When Ge substituting for Sn in 2H-SnS₂ (1 out of 9) is calculated with MACE-MPA-0+D3(BJ) (machine-learned potential), the substitution energy is 0.8 eV.